Simulation summary

## In2AlP3 (I-4m2), mobile electrons
HSE06 with spin–orbit coupling results
300 K Seebeck coefficient when doped to 1e+18 carriers per cubic centimeter: -254 μV/K
300 K Seebeck coefficient when doped to 1e+19 carriers per cubic centimeter: -114 μV/K
300 K Seebeck coefficient when doped to 1e+20 carriers per cubic centimeter: -93 μV/K
300 K Seebeck coefficient when doped to 1e+21 carriers per cubic centimeter: -42 μV/K

## SrHfSi3O9 (P-6c2), mobile electrons
r2SCAN with spin–orbit coupling results
300 K Seebeck coefficient when doped to 1e+18 carriers per cubic centimeter: -409 μV/K
300 K Seebeck coefficient when doped to 1e+19 carriers per cubic centimeter: -217 μV/K
300 K Seebeck coefficient when doped to 1e+20 carriers per cubic centimeter: -69 μV/K